{"compound": "hydroxylated α-Al2O3(0001) surface with 15.3 bridging OH groups per nm²", "system": "surface O atom (bonded to H and 2 Al, and to Ti of the adsorbate; donating 2 H bonds to O; level with the adsorbate-free surface's top heavy atom; one of 3 alike) beside intact adsorbed TiI4, surface coverage 0.73 nm⁻²", "method": "PBEsol ΔSCF on r2SCAN+rVV10 geometries", "remark": "its lab check passed, but had no case like this", "O 1s core-electron binding energy (CEBE) from the adsorbate-free substrate's vacuum level on a scale anchored to one measured line [eV]": 535.93, "ΔBE(O 1s) vs. the substrate peak [eV]": 1.59}
{"compound": "α-cristobalite SiO2(101) slab with single (Q3) silanols at a coverage of 4.9 nm⁻²", "system": "surface O atom (bonded to H and Si, and to Nb of the adsorbate; donating an H bond to O; 0.2 Å below the adsorbate-free surface's top heavy atom) beside intact adsorbed NbCl5, surface coverage 0.61 nm⁻²", "method": "PBEsol ΔSCF on r2SCAN+rVV10 geometries", "remark": "its lab check passed, but had no case like this", "O 1s core-electron binding energy (CEBE) from the adsorbate-free substrate's vacuum level on a scale anchored to one measured line [eV]": 538.94, "ΔBE(O 1s) vs. the substrate peak [eV]": 1.00}
{"compound": "La2O3(0001) (hexagonal phase, clean surface)", "system": "surface O atom (bonded to 4 La; 1.1 Å below the adsorbate-free surface's top heavy atom) beside reacted acetic acid (split into C2H3O2 (on La) and H (on O)), surface coverage 0.83 nm⁻²", "method": "r2SCAN ΔSCF on r2SCAN+rVV10 geometries", "remark": "its lab check passed, but had no case like this; other products may be lower; a little less sure, as it converged slowly", "O 1s core-electron binding energy (CEBE) from the adsorbate-free substrate's vacuum level on a scale anchored to one measured line [eV]": 532.92}
{"compound": "gaseous dichlorodioxochromium (CrO2Cl2)", "system": "O atom (bonded to Cr; one of 2 alike), isolated molecule", "method": "HSE06 ΔSCF on r2SCAN+rVV10 geometries", "O 1s core-electron binding energy (CEBE) relative to vacuum after calibration to a single measured line [eV]": 538.87, "O 1s core-level shift with respect to O bound to 2 H atoms in gaseous H2O [eV]": -1.03}
{"compound": "hydroxylated (-111) surface of monoclinic HfO2 with 2.3 terminal and 2.3 bridging OH groups per nm²", "system": "surface O atom (bonded to 2 Hf, and to Hf of the adsorbate; 0.6 Å below the adsorbate-free surface's top heavy atom) beside the adsorbed product of the step (O)2Hf(NMe2)2* + H2O → (O)2Hf(NMe2)(OH)* + HNMe2 (earlier: Hf(NMe2)4 binds at O-H and loses NMe2 as HNMe2, then the grafted group loses NMe2 as HNMe2 to another O-H), surface coverage 0.76 nm⁻²", "method": "PBEsol ΔSCF on r2SCAN+rVV10 geometries", "remark": "its lab check passed, but had no case like this; the product may have lower forms", "O 1s core-electron binding energy (CEBE) from the adsorbate-free substrate's vacuum level on a scale anchored to one measured line [eV]": 535.45, "ΔBE(O 1s) vs. the substrate peak [eV]": 0.10}
{"compound": "Si(100)-(2×1) with two Cl atoms per dimer, one at each end", "system": "O atom (in CH2O2; bonded to H and C) of reacted HCOOH (inserted into a surface Si-Si bond), surface coverage 0.85 nm⁻²", "method": "HSE06 ΔSCF on r2SCAN+rVV10 geometries", "remark": "other products may be lower", "O 1s core-electron binding energy (CEBE) from the adsorbate-free substrate's vacuum level on a scale anchored to one measured line [eV]": 538.52}
{"compound": "clean Rh(111)", "system": "O atom (bonded to C, and to 2 Rh of the surface) of intact adsorbed HCHO, surface coverage 1.01 nm⁻²", "method": "PBEsol ΔSCF on r2SCAN+rVV10 geometries", "binding energy Eb of the oxygen 1s level with respect to the Fermi energy after calibration to one experimental line [eV]": 530.75}
{"compound": "bare, unpassivated amorphous InGaZnO4", "system": "surface O atom (bonded to Ga, and to C of the adsorbate; 0.2 Å below the adsorbate-free surface's top heavy atom) beside intact adsorbed CF2, surface coverage 0.86 nm⁻²", "method": "HSE06 ΔSCF on r2SCAN+rVV10 geometries", "remark": "its lab check passed, but had no case like this; one small patch, and a learned potential made the glass; at best metastable, as a reacted form is lower; a bond of the surface opens", "O 1s core-electron binding energy (CEBE) from the adsorbate-free substrate's vacuum level on a scale anchored to one measured line [eV]": 537.37, "ΔBE(O 1s) vs. the substrate peak [eV]": 1.32}
{"compound": "clean Ru(0001)", "system": "O atom (in C13H17HfO; bonded to C and Hf, and to Ru of the surface) of reacted Hf(MeCp)2Me(OMe) (split into C13H17HfO (on Ru) and CH3 (on Ru)), surface coverage 0.63 nm⁻²", "method": "r2SCAN ΔSCF on r2SCAN+rVV10 geometries", "remark": "its lab check passed, but had no case like this; other products may be lower", "binding energy Eb of the oxygen 1s level with respect to the Fermi energy after calibration to one experimental line [eV]": 531.69}
{"compound": "clean W(110)", "system": "O atom (bonded to H and C, and to W of the surface) of intact adsorbed EtOH, surface coverage 0.88 nm⁻²", "method": "RPBE ΔSCF on r2SCAN+rVV10 geometries", "remark": "its lab check passed, but had no case like this", "binding energy Eb of the oxygen 1s level with respect to the Fermi energy after calibration to one experimental line [eV]": 533.53}
{"compound": "pristine (010) facet of Pnma NiSi (smallest lattice constant b)", "system": "O atom (bonded to C, and to Si of the surface) of intact adsorbed acetic acid, surface coverage 0.89 nm⁻²", "method": "r2SCAN ΔSCF on r2SCAN+rVV10 geometries", "remark": "its lab check passed, but had no case like this; the thin slab distorts; the surface is metastable, as it has a lower form; at best metastable, as a reacted form is lower", "binding energy Eb of the oxygen 1s level with respect to the Fermi energy after calibration to one experimental line [eV]": 531.61}
{"compound": "clean GaN(10-10) surface", "system": "O atom (in C2H5O; bonded to C, and to Ga of the surface) of reacted EtOH (split into C2H5O (on Ga) and H (on N)), surface coverage 1.01 nm⁻²", "method": "PBEsol ΔSCF on r2SCAN+rVV10 geometries", "remark": "its lab check passed, but had no case like this; other products may be lower", "O 1s core-electron binding energy (CEBE) from the adsorbate-free substrate's vacuum level on a scale anchored to one measured line [eV]": 535.54}
{"compound": "clean monoclinic ZrO2(-111) surface", "method": "PBEsol ΔSCF on r2SCAN+rVV10 geometries", "remark": "its lab check passed, but had no case like this", "interior O 1s BE (depth ≈ 4 Å, vs. E_vac, one-point calibration to experiment) [eV]": 535.34}
{"compound": "gaseous methanesulfonic acid (MeSO3H)", "system": "O atom (bonded to S; one of 2 alike), isolated-molecule calculation", "method": "r2SCAN ΔSCF on r2SCAN+rVV10 geometries", "O 1s core-electron binding energy (CEBE) relative to vacuum after calibration to a single measured line [eV]": 538.39, "O 1s core-level shift with respect to O bound to 2 H atoms in gaseous H2O [eV]": -1.50, "O 1s CLS in the initial-state approximation, relative to O bonded to 2 H in an isolated H2O molecule [eV]": 0.05, "final-state term of ΔBE(O 1s) vs. gas-phase H2O (reference O bonded to 2 H) [eV]": -1.55}
{"compound": "clean Ir(111)", "system": "O atom (bonded to C and Al, and to Ir of the surface) of intact adsorbed AlMe2(OiPr), surface coverage 0.98 nm⁻²", "method": "PBEsol ΔSCF on r2SCAN+rVV10 geometries", "remark": "its lab check passed, but had no case like this; partly dissociated, with a bond stretched by over 18%", "binding energy Eb of the oxygen 1s level with respect to the Fermi energy after calibration to one experimental line [eV]": 531.20}
{"compound": "clean MgO(100) surface", "system": "O atom (bonded to H and C, and to Mg of the surface; donating an H bond to O) of intact adsorbed MeOH, surface coverage 0.71 nm⁻²", "method": "HSE06 ΔSCF on r2SCAN+rVV10 geometries", "O 1s core-electron binding energy (CEBE) from the adsorbate-free substrate's vacuum level on a scale anchored to one measured line [eV]": 537.44, "ΔBE(O 1s) vs. the substrate peak [eV]": 3.75}
{"compound": "Mo(110)/m-HfO2(010)/Mo(110) stack with 5.6 extra O atoms per nm²", "system": "O atom (bonded to 2 Hf at 2.01 to 2.16 Å and 1 Mo at 2.14 Å; 2.1 Å into the monoclinic HfO2(010) from the electrode's outer plane) in a stack", "method": "PBEsol ΔSCF on r2SCAN geometries", "remark": "atoms' shifts narrowly missed their lab check; one small model of the interface; the oxide's binding energies are probably too high", "binding energy of the oxygen 1s core level from the Fermi energy, calibrated using one experimental line [eV]": 530.23}
{"compound": "clean Ge(100)-p(2×2) with buckled dimers", "system": "O atom (in C5MoO5; bonded to C; one of 5 alike) of reacted Mo(CO)6 (split into C5MoO5 (on Ge) and CO (on Ge)), surface coverage 0.78 nm⁻²", "method": "r2SCAN ΔSCF on r2SCAN+rVV10 geometries", "remark": "its lab check passed, but had no case like this; other products may be lower; less sure, as electrons probably drifted into a level that the hole pulls down", "O 1s core-electron binding energy (CEBE) from the adsorbate-free substrate's vacuum level on a scale anchored to one measured line [eV]": 537.83}
{"compound": "Mo(110) with half a monolayer of O adsorbed at three-fold hollows in a (2×1) pattern", "system": "O atom (bonded to C, and to 2 Mo of the surface; O-C 1.29 Å, O-surface Mo 2.20 to 2.21 Å) of intact adsorbed Mo(CO)6, surface coverage 0.89 nm⁻²", "method": "PBEsol ΔSCF on r2SCAN+rVV10 geometries", "remark": "its lab check passed, but had no case like this; at best metastable, as a reacted form is lower", "binding energy Eb of the oxygen 1s level with respect to the Fermi energy after calibration to one experimental line [eV]": 531.83}
{"compound": "a-Ta2O5 between two TiN(001) contacts (5.2 extra O/nm²)", "system": "O atom (bonded to 2 Ta at 1.92 to 2.08 Å and 1 Ti at 2.59 Å; 2.4 Å into the amorphous Ta2O5 from the electrode's outer plane) in a stack", "method": "PBEsol ΔSCF on r2SCAN geometries", "remark": "atoms' shifts narrowly missed their lab check; one small model of the interface; the oxide's binding energies are probably too high", "binding energy of the oxygen 1s core level from the Fermi energy, calibrated using one experimental line [eV]": 530.60}